First-principles data

rhombohedral GeSb$_2$Se$_4$ (R3m) by DFT (r2SCAN) (remark: doubtful: it includes the strain energy of another functional's geometry) -> total energy with respect to the I-4m2 structure -77.96 meV per atom
wurtzite SiGe (P6$_3$mc) by DFT (PBE) -> total energy with respect to the I-4m2 structure -270.7 meV per atom